DFT results

SnAuMg2La in I4mm by DFT (r2SCAN) => shear modulus 29.7 GPa, elastic modulus 77.0 GPa, negative ratio of transverse to axial strain 0.30, ρ 6.73 g cm⁻³, incompressibility K 63.7 GPa, universal anisotropy factor AU 0.21
Ni4CaGeP2 in P4/mmm by DFT (r2SCAN) => shear modulus 59.9 GPa, elastic modulus 157 GPa, negative ratio of transverse to axial strain 0.31, ρ 6.18 g cm⁻³, incompressibility K 139 GPa, universal anisotropy factor AU 1.2
Ru2Mg3 in P4132 by DFT (r2SCAN) => shear modulus 55.0 GPa, elastic modulus 142 GPa, negative ratio of transverse to axial strain 0.30, ρ 5.53 g cm⁻³, incompressibility K 116 GPa, universal anisotropy factor AU 0.34
Ca2Cu3GaGe4 in P-4m2 by DFT (r2SCAN) => shear modulus 42.5 GPa, elastic modulus 109 GPa, negative ratio of transverse to axial strain 0.28, ρ 5.93 g cm⁻³, incompressibility K 83.8 GPa, universal anisotropy factor AU 0.05
Sr2Ta2O5N in P4/mmm by DFT (r2SCAN) => shear modulus 112 GPa, elastic modulus 285 GPa, negative ratio of transverse to axial strain 0.27, ρ 8.00 g cm⁻³, incompressibility K 206 GPa, universal anisotropy factor AU 0.40
GaAu6Mg5 in Immm by DFT (r2SCAN) => shear modulus 29.0 GPa, elastic modulus 78.9 GPa, negative ratio of transverse to axial strain 0.36, ρ 11 g cm⁻³, incompressibility K 95.6 GPa, universal anisotropy factor AU 3.0
AlZn3Sr2 in Cm by DFT (r2SCAN) => shear modulus 22.3 GPa, elastic modulus 56.3 GPa, negative ratio of transverse to axial strain 0.26, ρ 4.58 g cm⁻³, incompressibility K 38.6 GPa, universal anisotropy factor AU 0.85
Sn2PtSrGe in I4mm by DFT (r2SCAN) => shear modulus 32.3 GPa, elastic modulus 84.6 GPa, negative ratio of transverse to axial strain 0.31, ρ 8.14 g cm⁻³, incompressibility K 74.8 GPa, universal anisotropy factor AU 0.06
CuIr2Mg3Y3 in P-62m by DFT (r2SCAN) => shear modulus 33.8 GPa, elastic modulus 89.7 GPa, negative ratio of transverse to axial strain 0.33, ρ 7.05 g cm⁻³, incompressibility K 86.6 GPa, universal anisotropy factor AU 0.19
PdRhHfSc in F-43m by DFT (r2SCAN) => shear modulus 40.6 GPa, elastic modulus 112 GPa, negative ratio of transverse to axial strain 0.38, ρ 10.3 g cm⁻³, incompressibility K 155 GPa, universal anisotropy factor AU 0.36
Ti5RhS10 in P-1 by DFT (r2SCAN) => shear modulus 48.8 GPa, elastic modulus 119 GPa, negative ratio of transverse to axial strain 0.22, ρ 3.82 g cm⁻³, incompressibility K 69.1 GPa, universal anisotropy factor AU 0.31
Au2Cu3Pt2 in C2/m by DFT (r2SCAN) => shear modulus 44.1 GPa, elastic modulus 123 GPa, negative ratio of transverse to axial strain 0.39, ρ 16 g cm⁻³, incompressibility K 181 GPa, universal anisotropy factor AU 1.3
LiRb2SbCl6 in Fm-3m by r²SCAN+rVV10 => shear modulus 13.8 GPa, elastic modulus 35.3 GPa, negative ratio of transverse to axial strain 0.28, ρ 3.13 g cm⁻³, incompressibility K 26.3 GPa, universal anisotropy factor AU 0.04
Al9Rh2La in I41/amd by DFT (r2SCAN) => shear modulus 56.0 GPa, elastic modulus 144 GPa, negative ratio of transverse to axial strain 0.29, ρ 4.87 g cm⁻³, incompressibility K 113 GPa, universal anisotropy factor AU 0.25
InTeCl in P21/c by r²SCAN+rVV10 => shear modulus 11.0 GPa, elastic modulus 27.4 GPa, negative ratio of transverse to axial strain 0.25, ρ 4.98 g cm⁻³, incompressibility K 17.5 GPa, universal anisotropy factor AU 0.90
C16H20CuN4O6 in P-1 by r²SCAN+rVV10 => shear modulus 8.4 GPa, elastic modulus 22.2 GPa, negative ratio of transverse to axial strain 0.32, ρ 1.70 g cm⁻³, incompressibility K 12.0 GPa, universal anisotropy factor AU 16